[RPBE] single Ir adatom at an A step (with a square microfacet) of fcc Co(111): distance to the nearest Co atom (at the step's foot) = 2.45 Å, Bader charge (at the step's foot) = -0.54 e, magnitude of its Hirshfeld spin moment (at the step's foot) = 1.22 μB
[ωB97M-V//ωB97X-D3(BJ)] gas-phase proton-transfer reaction Ta(CH₃)(OH)₂Cl₂ + H₂O → Ta(OH)₃Cl₂ + CH₄ (remark: this method missed its lab check on transition metals' reaction enthalpies): reaction enthalpy at 298 K = -141.3 kJ/mol, Gibbs energy of reaction at 100 °C and 1 bar = -137.0 kJ/mol, Gibbs energy of reaction at 200 °C and 1 bar = -135.8 kJ/mol, Gibbs energy of reaction at 300 °C and 1 bar = -134.4 kJ/mol, Gibbs energy of reaction at 400 °C and 1 bar = -133.0 kJ/mol
[transition-state theory on ωB97M-V//r²SCAN+rVV10 with a CCSD(T) cluster correction] amorphous SiO2 with 4.1 OH per nm², reaction O-H* + O-GeI3* → (O)2GeI2* + HI (later ligand exchange; following O-H* + GeI4 → O-GeI3* + HI; the grafted Ge is bonded to one O of the surface), 1.45 nm² cell (remark: r2SCAN+rVV10 missed its lab check on barriers; one patch of a glass that a learned potential made): log10 of the rate constant of crossing the barrier in s⁻¹ (100 °C) = -8.8, log10 of the rate constant of crossing the barrier in s⁻¹ (200 °C) = -4.4, log10 of the rate constant of crossing the barrier in s⁻¹ (300 °C) = -1.6, log10 of the rate constant of crossing the barrier in s⁻¹ (400 °C) = 0.4
[r²SCAN+rVV10] a shorted capacitor of tetragonal (P4mm) PbTiO3 (001) on SrO-ended SrRuO3(001) and under Ir(001), 17 cation planes thick, ending in TiO2, cubic perovskite SrRuO3 and fcc Ir strained to fit the film, abrupt single-domain model, polarized away from the top interface, at the interface that the polarization points toward (remark: not checked against measurements): distance from the film's outermost cations to the electrode's first plane = 1.94 Å, buckling of the electrode's first plane = 0.29 Å, Bader charge of the nearer half of the electrode = -0.17 e/nm², mean Bader charge of the film's outermost O = -1.29 e, greatest height of the film's O beyond its outermost cations = -0.20 Å
[CCSD(T)//ωB97X-D3(BJ)] gas-phase addition WO2Cl2 + SiH3N(CH3)2 → WO(N(CH3)2)(SiH3O)Cl2 (remark: not checked against measurements; its basis overbinds saddles with such heavy atoms, so the barrier is probably too low): activation enthalpy at 298 K (from separated reactants, singlet path) = -17.9 kJ/mol
[DD-PBE0] N_O in amorphous In-Ga-Zn-O (In:Ga:Zn = 1:2:1), at an O site originally bonded to Ga at 1.82 Å, Ga at 1.87 Å, In at 2.08 Å, Fermi level at the conduction band minimum, against ½N2 and ½O2 (remark: a learned potential made the glass; not checked against measurements, and a related check on crystals missed; one site in one model; includes a lasting rearrangement of the glass): formation energy (charge +1) = 6.40 eV
[ωB97M-V//ωB97X-D3(BJ)] ligand-exchange pathway from NbHCl₄ + SiH₄ to NbH₂Cl₃ + SiH₃Cl in the gas phase (remark: not checked against measurements): reaction enthalpy at 298 K = 35.9 kJ/mol, Gibbs energy of reaction at 100 °C and 1 bar = 24.8 kJ/mol, Gibbs energy of reaction at 200 °C and 1 bar = 21.9 kJ/mol, Gibbs energy of reaction at 300 °C and 1 bar = 19.0 kJ/mol, Gibbs energy of reaction at 400 °C and 1 bar = 16.1 kJ/mol
[PBEsol + Landauer transport] Ti replacing Ni at a (111) twin boundary in NiSi (MnP-type), 2.63 solute atoms per nm² (remark: the same calculation in r2SCAN missed its lab check on pure metals' clean boundaries; may not be converged): specific resistance added to the clean boundary's = 0.86 fΩ m², specific resistance = 2.33 fΩ m², mean electron reflection probability = 59.1 %, Landauer conductance per area = 0.2540 ×10¹⁵ S/m²
[PBEsol] Si diffusion along the Ru(0001)/Ti-terminated TiN(111) coincidence interface, matched at 16:13 surface cells, rotated by 13.9°, TiN strained by 0.3% and 0.3% (remark: the same calculation in r2SCAN missed its lab check; an idealized interface): segregation energy from its most stable site in bulk Ru (negative if bound) = -0.63 eV
[HSE06 on r²SCAN geometries] amorphous In-Ga-Zn oxide (In:Ga:Zn = 1:4:1), O atom (bonded to 1 In and 2 Ga; 1.96 Å from the defect) at interstitial H (charge +1; as a hydroxyl; nearest metals Ga at 2.4 Å, Zn at 2.5 Å, Ga at 3.1 Å, Ga at 3.2 Å and Ga at 3.3 Å) (remark: such values missed their lab check; a learned potential made the glass; includes a lasting rearrangement of the glass): quadrupole coupling C_Q of ¹⁷O = -3.75 MHz
[HSE06 on r²SCAN geometries] amorphous oxide of In and Ga in the atomic ratio 1:1, O atom (bonded to 2 In and 1 Ga; 3.88 Å from the defect) at interstitial H (charge -1; as a hydroxyl; nearest metals Ga at 2.6 Å, In at 2.6 Å, In at 2.6 Å, Ga at 3.1 Å and In at 3.2 Å) (remark: such values missed their lab check; a learned potential made the glass; it may ionize in a larger cell; metals trap two of the electrons, and in HSE06 such forms are almost never as stable as charge +1; includes a lasting rearrangement of the glass): quadrupole coupling C_Q of ¹⁷O = 4.59 MHz
[r2SCAN] an extra Co atom in amorphous SrTiO3, charge +3, mean over cells' lowest sites (remark: a learned potential made the glass): Bader charge of Co = 1.48 e, net spin moment = 3 μB
[HSE06 on r²SCAN geometries] amorphous In-Ga-Zn-O (In:Ga:Zn = 1:3:6), In atom (bonded to 6 O at 2.11 to 2.32 Å), defect-free, quenched sample 6 (remark: such values missed their lab check, which had only other elements; a learned potential made the glass; the sign means little, as η is near 1): quadrupole coupling C_Q of ¹¹⁵In = -169 MHz
[optB88-vdW//rev-vdW-DF2] CoH(PF₃)₃(a) → Co(PF₃)₃(a) + H(a) on CoSi₂(110)-Co/Si (remark: this method puts whole depositions too far uphill): reaction energy (each species adsorbed separately) = -0.21 eV
[r2SCAN] HfSi₂ [Cmcm], C49 structure, axes c < a < b, in tension along [100], other stresses relaxed: transverse strain (perpendicular to the load and to [010], at 1% tensile strain) = -0.2 %, transverse strain (perpendicular to the load and to [010], at 2.5% tensile strain) = -0.6 %, transverse strain (perpendicular to the load and to [010], at 5% tensile strain) = -1.2 %, transverse strain (perpendicular to the load and to [010], at 7.5% tensile strain) = -1.9 %, transverse strain (perpendicular to the load and to [010], at 10% tensile strain) = -2.5 %
[PBEsol ΔSCF on HSE06 geometries] SiO₂ on the basal planes of 4H-SiC, Si atom (bonded to 3 C at 1.94 to 1.96 Å and 1 Si at 2.59 Å; 1.6 Å from the defect's centre; 0.5 Å into the 4H-SiC from the interface at the Si face (0001) of 4H-SiC) at an O vacancy with added F (charge -1; 0.8 Å into the amorphous SiO2 from the interface at the Si face (0001) of 4H-SiC) in a stack (remark: atoms' shifts narrowly missed their lab check; one small model of the interface; the passivant doesn't stay bonded at the defect; the frozen core made Si's shifts 12% too large in test molecules): core-level Si 2p binding-energy shift (relative to the mean line inside the 4H-SiC without the defect) = -0.30 eV, initial-state part of the Si 2p shift (relative to the mean line inside the 4H-SiC without the defect) = -0.24 eV, final-state (screening) part of the Si 2p shift (relative to the mean line inside the 4H-SiC without the defect) = -0.06 eV
[transition-state theory with Eckart tunneling on PBE0-D3(BJ)//ωB97X-D3(BJ)] Co(CH₂CHCH₂)(CO)₃ + HN(CH₃)₂ → Co(N(CH₃)₂)(CO)₃ + CH₃CHCH₂ (protonolysis, gas phase) (remark: the same calculation in ωB97M-V missed its lab check on rates; needs a change of spin, so may be far slower): log10 of the rate constant in cm³ molecule⁻¹ s⁻¹ (100 °C, triplet path, high-pressure limit) = -29.0, log10 of the rate constant in cm³ molecule⁻¹ s⁻¹ (200 °C, triplet path, high-pressure limit) = -25.7, log10 of the rate constant in cm³ molecule⁻¹ s⁻¹ (300 °C, triplet path, high-pressure limit) = -23.5, log10 of the rate constant in cm³ molecule⁻¹ s⁻¹ (400 °C, triplet path, high-pressure limit) = -21.9
[r2SCAN] Fe solute at the Σ5(210)[001] STGB in bcc Mo, substituting on the most open Mo site, one solute atom per 0.89 nm² (remark: this method missed its lab check): segregation energy from a substitutional site in bulk Mo (negative if bound) = 0.04 eV
[r²SCAN+rVV10//rev-vdW-DF2] transfer of one hydrogen atom from AlH(CH₃)₂* to the surface, leaving Al(CH₃)₂*, on Al/Ir-terminated IrAl(110) with Ir preadsorbed at an areal density of 15.6 nm⁻², 1.02 nm² cell (remark: the same calculation in rev-vdW-DF2 missed its lab check on clean surfaces' barriers): energy of the transition state relative to the gas-phase reactant = -3.26 eV
[r²SCAN+rVV10 on rev-vdW-DF2 geometries] clean AlN(101̄0) surface, ordered monolayer of the amine C18H39N (R-NH2 → RNH2*, R = octadecyl), 3.24 molecules per nm², 1 per cell (remark: not checked against measurements; protons moved, so the layer isn't quite the equation's product): reaction energy per molecule (from the uncoated surface and the gas, negative if favourable) = -4.02 eV
[rev-vdW-DF2 with HSE06 band edges] luzonite-type Ga₀.₇₅Al₀.₂₅As, interstitial F (Fᵢ), an ordered alloy, with the pure elements as reservoirs (remark: a lower state may be missing; not checked against measurements): formation energy with Fermi level in mid gap = -2.76 eV, most stable charge with Fermi level in mid gap = -1 e
[r²SCAN+rVV10] B adatom on Pt(100) (remark: the saddle lies beneath the surface): distance to the nearest Pt atom (at the easiest hop's saddle) = 1.95 Å, height above the clean surface's outermost atom (at the easiest hop's saddle) = -0.34 Å, Bader charge (at the easiest hop's saddle) = 1.14 e, magnitude of its Hirshfeld spin moment (at the easiest hop's saddle) = 0.00 μB
[r2SCAN] amorphous In-Ga-Zn-O (In:Ga:Zn = 3:2:1), O atom (bonded to 2 In and 1 Ga at 1.91 to 2.17 Å), defect-free, quenched sample 5 (remark: such values missed their lab check; a learned potential made the glass): quadrupole coupling C_Q of ¹⁷O = 2.23 MHz, field-gradient asymmetry η = 0.43
[PBEsol] tetragonal (P42/nmc) Hf₀.₅Zr₀.₅O₂:Na with Na at a cation-site fraction of 6.25% and compensating V_O at an O-site fraction of 4.69%, stress-free, one quasi-random Hf15Zr15Na2O61 cell (remark: the same calculation in r2SCAN+rVV10 missed its lab check; the tetragonal cell is distorted, and is tetragonal only on average): energy relative to the polar Pca21 phase = -49.8 meV per formula unit